DFT results

H interstitial defect in amorphous InGaZnO₄, cooling rate = 270 K/ps, N = 168 atoms, sample 8 / HSE06 + transition-state theory with r2SCAN prefactors (remark: a learned potential made the glass; the activation energy is too high, to judge by measurements) / log₁₀ D_q (cm² s⁻¹), q = +1, at 100 °C: -15.8 / log₁₀ D_q (cm² s⁻¹), q = +1, at 200 °C: -12.8